Within r2SCAN, TiBi$_2$ (No. 70) is found to have a heat of formation of -0.2 eV per atom. Within r2SCAN, RbEuAs2O7 (R3) is found to have a D$_{calc}$ of 4.09 g/cm^3, a ΔE vs. competing phases of 45 meV per atom and an E$_{coh}$ of 4.56 eV per atom. Within PBE, Hf$_2$TaWTe$_2$ (No. 99) is found to have an average volume per atom of 23 A^3/atom. Within r2SCAN, CsKZnTe$_2$ (No. 107) is found to have a calculated band gap E$_g$ of 2.2 eV. PrThSbTe (F-43m) (no spin) was studied in r²SCAN+rVV10, where its incompressibility equals 78 GPa. CsRbO (Pnma) was studied in HSE06, where its calculated band gap E$_g$ equals 3.6 eV. Ti$_2$Nb$_2$Sn (No. 166) was studied in r2SCAN, where its incompressibility equals 136 GPa. Within r2SCAN, Ruddlesden-Popper Sr$_3$Fe$_2$O$_6$ is found to have a magnetic moment of 0.0 μB per atom. CuZnGeO$_4$ (No. 49) was studied in a test of r²SCAN's magnetic order (no splitting calculated), where its average altermagnetic spin splitting (HSE06) equals 0.000 eV. Mg3TeO6 (R-3) was studied in r2SCAN, where its ε$_∞$ (r2SCAN) equals 3.12. AgMnSbBr$_6$ (No. 34) was studied in r²SCAN+U+rVV10, where its average volume per atom equals 29 A^3/atom. Within r2SCAN, NaBiMgIrO$_6$ (No. 146) is found to have a ΔE vs. competing phases of 15 meV per atom. Within HSE06, tetralithium orthosilicate (Li$_4$SiO$_4$) (No. 121) is found to have a calculated smallest direct band-gap energy E$_g$,dir of 7.78 eV. Within HSE06, MgHSI (No. 186) is found to have a calculated smallest direct band-gap energy E$_g$,dir of 4.41 eV. Experiment gives LiHS (phase not stated) a formation enthalpy of -254.4 kJ/mol, or -0.8789 eV/atom. Within r2SCAN, lithium hydrogen sulfide (LiHS) (No. 23) is found to have a heat of formation of -0.9 eV per atom. Within HSE06, KZnP (No. 166) is found to have a calculated smallest direct band-gap energy E$_g$,dir of 1.26 eV. Within r2SCAN, Rb$_2$Hg$_7$ (No. 164) is found to have a magnetic moment of 0.0 μB per atom. LuSc$_3$O$_6$ (No. 146) was studied in HSE06, where its calculated smallest direct band-gap energy E$_g$,dir equals 6.30 eV, its D$_{calc}$ equals 5.57 g/cm^3 and its ΔE vs. competing phases equals 48 meV per atom. FeB-type manganese monoboride (No. 62) (transition: Curie) was studied in PBE, where its energy of the spin-disordered state relative to the magnetically ordered state equals 101 meV per spin, its retention of local moment size upon spin disordering equals 78 % and its P(spin-disordered) − P(spin-ordered) equals -3.4 GPa. NbVSe$_4$ (No. 10) was studied in r2SCAN, where its D$_{calc}$ equals 5.61 g/cm^3, its ΔE vs. competing phases equals 25 meV per atom, its E$_{coh}$ equals 4.45 eV per atom and its Fermi-level density of states equals 0.24 per eV per atom. ScHf$_2$TiTe$_2$ (No. 12) was studied in r²SCAN+rVV10, where its D$_{calc}$ equals 8.26 g/cm^3, its ΔE vs. competing phases equals 79 meV per atom, its E$_{coh}$ equals 5.27 eV per atom and its Fermi-level density of states equals 0.76 per eV per atom. Ni$_2$PtZnAl$_2$ (No. 164) (NSP calculation) was studied in r2SCAN, where its shear modulus G equals 41 GPa and its Young modulus equals 115 GPa. K$_2$Mn(BO$_3$)$_2$ (No. 166) was studied in HSE06, where its calculated band gap E$_g$ equals 2.2 eV. CaLaCuS$_3$ (No. 59) was studied in HSE06, where its calculated band gap E$_g$ equals 0.8 eV.